{"compound": "hexagonal WZrC2(11-20)", "space_group": "P-6m2", "system": "9.1 Å thick film", "method": "r2SCAN meta-GGA", "density of states within about 0.2 eV of the Fermi energy [states/eV per atom]": 0.533}